crystal, space group, system, theory, remark, result
orthorhombic ytterbium dibromide (YbBr₂), "Pbcn, no. 60", -, HSE, -, computed minimum direct energy gap 3.14 eV
Sb8S3, R-3m, -, r²SCAN+D4, -, bulk modulus B0 35 GPa
orthorhombic lanthanum indium telluride La₃InTe₆, "Cmc2₁, no. 36", -, r²SCAN, -, net magnetic moment μ 0.00 μ_B/atom
PtVO4, I41md, "gap: HSE06, wavelength: 589, thickness: 500", r²SCAN+U, -, computed Kane parameter Ep for the transition across the lowest direct bandgap 0.05 eV
(210)-oriented orthorhombic intermetallic BaAg surface, "Pnma, no. 62", -, r²SCAN+rVV10, -, specific surface energy 0.56 J/m^2
(001)-oriented monoclinic Ag₂HgGeTeSe₃ surface, "Cm, no. 8", -, r²SCAN+rVV10, -, specific surface energy 0.35 J/m^2
monoclinic potassium tellurate(VI) (K₂TeO₄), "P2₁/c, no. 14", -, G0W0 with the Bethe-Salpeter equation (from r²SCAN), -, computed optical bandgap at the G0W0/BSE level 3.97 eV; lowest G₀W₀-BSE excitation energy at Q = 0 3.98 eV; binding energy Eb of the lowest singlet exciton (G₀W₀ bands) 1.25 eV
Sr3MoN4, C2/c, -, r²SCAN, without LO-TO splitting, highest optical phonon frequency at Γ 870 1/cm
Ru3Rh5, Pmm2, -, r²SCAN, -, net magnetic moment μ 0.00 μ_B/atom
rhombohedral lanthanum yttrium oxide La₃YO₆, "R3̄, no. 148", -, r²SCAN, -, volume 17.5 A^3/atom
orthorhombic intermetallic Ti₄ZnGa₃, "Fmmm, no. 69", -, "phonons alone in r²SCAN, at 300 K", -, "electron mean free path λ at 300 K (r2SCAN, with any SOC correction) 5.3 nm; r2SCAN electron-phonon resistivity at 300 K, SOC-corrected where applicable 23.68 μΩ cm"
tetragonal MgAl₂GeN₄, "I4̄2m, no. 121", -, evGW0, -, computed bandgap 5.52 eV
orthorhombic Ba₃GeO₄, "Pnma, no. 62", -, HSE, -, computed bandgap 2.25 eV
wurtzite InP, P63mc, -, r²SCAN, -, computed Kane parameter Ep for the transition across the lowest direct bandgap 8.29 eV
ThNiAl, P-62m, -, r²SCAN, -, twice the first moment of the Eliashberg function α²F(ω) 85.6 meV²; r2SCAN logarithmically averaged phonon energy ħω_log 11.8 meV
cubic thallium tantalum sulfide Tl₃TaS₄, "I4̄3m, no. 217", -, r²SCAN, -, calculated density 6.59 g/cm^3; formation energy ΔEcp relative to the most competing phases -53 meV/atom; E_coh 4.07 eV per atom
Ag2CdGeSe4, I-4, -, r²SCAN, -, calculated density 5.62 g/cm^3; formation energy ΔEcp relative to the most competing phases -1 meV/atom; E_coh 2.98 eV per atom
2H-silver iron oxide, "P6₃/mmc, no. 194", -, "HSE06, on the structure from r²SCAN+U", -, high-frequency dielectric constant (HSE06) 6.12
CsS3, P-1, -, r²SCAN, -, formation energy -0.67 eV per atom
(101̄2)-oriented hexagonal LaHS surface, "P6₃/mmc, no. 194", -, r²SCAN, -, specific surface energy 0.99 J/m^2
trigonal cobalt aluminum silicide Co₂Al₂Si, "P3̄m1, no. 164", -, r²SCAN, -, bulk modulus B0 175 GPa
hexagonal actinium mononitride (AcN), "P6₃mc, no. 186", -, Boltzmann equation in the hybrid HSE06, -, "κC/(κP + κC) at 300 K (phonon BTE, HSE06) 0.13 %; κL anisotropy (max/min) at 300 K from the HSE06 phonon BTE 1.29; phonon thermal conductivity κph at 300 K in the direction of poorest heat conduction, calculated with HSE06 31.7 W/mK; mean relative phonon linewidth at 300 K (BTE, HSE06) 0.64 %; direction-averaged lattice thermal conductivity κ_lat at 300 K from the HSE06 phonon BTE 34.71 W/mK"
Cu16Zn6Si7, Fm-3m, -, r²SCAN, -, net magnetic moment μ 0.00 μ_B/atom
AgCrSe2, R3m, -, r²SCAN, -, shear modulus 26 GPa; Young modulus 69 GPa
Ca3ZnO, R-3c, -, r²SCAN+rVV10, -, calculated density 3.06 g/cm^3; formation energy ΔEcp relative to the most competing phases 52 meV/atom; E_coh 3.59 eV per atom; total density of states (TDOS) at EF 0.53 per eV per atom
SrCu5P3, Cmcm, -, r²SCAN, -, net magnetic moment μ 0.00 μ_B/atom
monoclinic hafnium nitride Hf₆N₅, "C2/m, no. 12", -, r²SCAN, -, calculated density 13.68 g/cm^3; formation energy ΔEcp relative to the most competing phases 37 meV/atom; E_coh 7.45 eV per atom; total density of states (TDOS) at EF 0.34 per eV per atom
orthorhombic copper molybdenum oxide Cu₃Mo₂O₉, "Pnma, no. 62", -, r²SCAN+U, -, calculated density 4.50 g/cm^3; formation energy ΔEcp relative to the most competing phases 9 meV/atom
rhombohedral BaGa₂As₂O₇, "R32, no. 155", -, HSE, -, computed minimum direct energy gap 5.55 eV; computed band gap including spin-orbit coupling 5.40 eV
orthorhombic titanium tantalum carbide Ti₃TaC₄, "Cmmm, no. 65", -, r²SCAN, -, spin polarization P of the electric current (P < 0 for minority spin) 0.00 %; lowest plasma frequency ωp along any direction 5.28 eV; highest Drude plasma frequency along any direction 5.30 eV; ρλ product 12.6 10⁻¹⁶ Ω m²; resistivity times electron mean free path along the axis where the product is smallest 12.6 10⁻¹⁶ Ω m²; resistivity times electron mean free path along the axis where the product is largest 12.7 10⁻¹⁶ Ω m²
monoclinic Cu₂CdSnTeSe₃, "Cm, no. 8", -, r²SCAN, -, "phonon mean free path at 50% cumulative lattice thermal conductivity at 300 K (BTE, r2SCAN) 130.0 nm; 4-phonon to total scattering rate ratio for heat-carrying modes (phonon BTE, r2SCAN, 300 K) 16.4 %"
rhombohedral intermetallic Fe₇Al₃, "R3̄m, no. 166", -, r²SCAN, -, maximum atomic magnetic moment μ_max 2.69 Bohr magnetons; spontaneous magnetization 1.63 T; magnitude of the spin polarisation of the Fermi-level density of states 65 %; energy of the lowest non-ferromagnetic order relative to the ferromagnetic state 24 meV per magnetic atom